compound & space group & system & functional & Bader charge of Ta on the site beside 6 N [e] & Bader charge of N on the site beside 6 Ta [e] \\
\hline
TaN & P-6m2 & WC-type structure & r2SCAN & 1.63 & -1.63 \\